First-principles data

When an unsupported (100) film with a thickness of 0.63 nm, made of Mo [Im3̄m, cubic] (slab of 4 atomic layers, ordered H adlayer (10.1 atoms/nm²) on the top surface, 300 K, transport along [011]) is calculated with PBEsol on rescaled r2SCAN geometries (remark: not checked against measurements), the ballistic conductance per width G/W at -0.2 eV relative to the Fermi level is 9.99 G₀/nm, the ballistic conductance per width G/W at -0.1 eV relative to the Fermi level is 8.85 G₀/nm, the ballistic conductance per width G/W at +0.1 eV relative to the Fermi level is 7.97 G₀/nm and the ballistic conductance per width G/W at +0.2 eV relative to the Fermi level is 7.17 G₀/nm.
We ran PBEsol on rescaled r2SCAN geometries on an unsupported (112̄0) film with a thickness of 0.27 nm, made of Ru [P6₃/mmc, hexagonal] (2-layer slab at 300 K, current in the [0001] direction) (remark: not checked against measurements; functionals differ widely on its moments) and found that its ballistic conductance per width G/W at -0.2 eV relative to the Fermi level is 3.73 G₀/nm, its ballistic conductance per width G/W at -0.1 eV relative to the Fermi level is 3.89 G₀/nm, its ballistic conductance per width G/W at +0.1 eV relative to the Fermi level is 3.44 G₀/nm and its ballistic conductance per width G/W at +0.2 eV relative to the Fermi level is 3.10 G₀/nm.
When a free-standing 1.48 nm thick (100) film of TiN [Fm-3m] (7 atomic layers, 300 K, current along [001]) is calculated with PBEsol on rescaled r2SCAN geometries (remark: not checked against measurements), the ballistic conductance per width G/W at -0.2 eV relative to the Fermi level is 20.0 G₀/nm, the ballistic conductance per width G/W at -0.1 eV relative to the Fermi level is 21.1 G₀/nm, the ballistic conductance per width G/W at +0.1 eV relative to the Fermi level is 23.5 G₀/nm and the ballistic conductance per width G/W at +0.2 eV relative to the Fermi level is 25.1 G₀/nm.
We ran r²SCAN on an unsupported (111) film with a thickness of 1.24 nm, made of Cu [Fm3̄m, cubic] (slab of 6 atomic layers, ordered O adlayer (9 atoms/nm²) on the top surface, 300 K, transport along [101̄]) (remark: not checked against measurements; magnetic here, unlike the bulk, perhaps spuriously; functionals differ widely on its moments) and found that its ballistic electrical conductance per unit transverse length is 11.6 G₀/nm, its area-normalized ballistic conductance is 0.725 ×10¹⁵ S/m², its area-normalized ballistic conductance relative to bulk is 0.617, its CRTA conductivity divided by the bulk value at identical τ is 0.427, its ratio of majority-spin to total ballistic conductance is 53 % and its ballistic conductance relative to the clean film along the same crystal direction is 0.600.
When a free-standing 0.18 nm thick (010) film of PtSi [Pnma] (1 atomic layer, 300 K, current along [001]) is calculated with RPBE on rescaled r2SCAN geometries (remark: not checked against measurements; as cut, the layer is separate chains rather than a bonded sheet; partly reconstructed from the ideal cut; gapped, so only thermal carriers conduct and the value is very unsure), the ballistic electrical conductance per unit transverse length is 0.188 G₀/nm, the area-normalized ballistic conductance is 0.0799 ×10¹⁵ S/m², the area-normalized ballistic conductance relative to bulk is 0.208 and the CRTA conductivity divided by the bulk value at identical τ is 0.0583.
When an unsupported (110) film with a thickness of 0.4 nm, made of NiAl [Pm3̄m, cubic] (2-layer slab at 300 K, current in the [001] direction) is calculated with PBEsol on rescaled r2SCAN geometries (remark: not checked against measurements), the ballistic conductance per width G/W at -0.2 eV relative to the Fermi level is 7.27 G₀/nm, the ballistic conductance per width G/W at -0.1 eV relative to the Fermi level is 7.93 G₀/nm, the ballistic conductance per width G/W at +0.1 eV relative to the Fermi level is 6.41 G₀/nm and the ballistic conductance per width G/W at +0.2 eV relative to the Fermi level is 6.18 G₀/nm.
When a free-standing 1.78 nm thick (111) film of Ir [Fm-3m] (8 atomic layers, with 7.8 N atoms/nm² adsorbed in an ordered layer on the top face, 300 K, current along [10-1]) is calculated with RPBE on rescaled r2SCAN geometries (remark: not checked against measurements), the ballistic electrical conductance per unit transverse length is 33.4 G₀/nm, the area-normalized ballistic conductance is 1.44 ×10¹⁵ S/m², the area-normalized ballistic conductance relative to bulk is 0.723, the CRTA conductivity divided by the bulk value at identical τ is 0.507 and the ballistic conductance relative to the clean film along the same crystal direction is 0.852.
We ran PBEsol on a free-standing 0.69 nm thick (100) film of Co [Fm-3m] (4 atomic layers, 300 K, current along [011]) (remark: not checked against measurements; a lower magnetic state may have been missed) and found that its ballistic electrical conductance per unit transverse length is 14.1 G₀/nm, its area-normalized ballistic conductance is 1.58 ×10¹⁵ S/m², its area-normalized ballistic conductance relative to bulk is 0.949, its CRTA conductivity divided by the bulk value at identical τ is 0.945 and its ratio of majority-spin to total ballistic conductance is 36 %.